DFT results

PBEsol predicts that C [Fd$\bar{3}$m, cubic] (relaxed (111)[11$\bar{2}$] shear, constant hydrostatic P = 8 GPa, stress and strain measured from the pressurized state) has a true shear stress (at 21% shear strain) of 80.9 GPa, a true shear stress (at 24.5% shear strain) of 87.1 GPa, a true shear stress (at 28% shear strain) of 91.6 GPa, a true shear stress (at 31.5% shear strain) of 94.7 GPa and a true shear stress (at 35% shear strain) of 91.5 GPa.
RPBE gives MoSi$_2$ [I4/mmm, tetragonal] (structure type C11b, shear plane (110), shear direction [1$\bar{1}$1], hydrostatic tension held at 2 GPa, other stresses relaxed, hydrostatic state taken as zero stress and strain) a true shear stress (at 21% shear strain) of 25.6 GPa, a true shear stress (at 24.5% shear strain) of 26.4 GPa, a true shear stress (at 28% shear strain) of 26.0 GPa and a true shear stress (at 31.5% shear strain) of 23.9 GPa.